Simulation summary

With DFT-r2SCAN, we obtain for monoclinic CsRbK2Au2Sb2 (space group Pm) (-0.5% biaxial strain in the (001) plane) a calculated energy gap of 1.31 eV.

With DFT-HSE06, we obtain for orthorhombic La3CuNi (space group Cmcm) a calculated energy gap of 0.00 eV.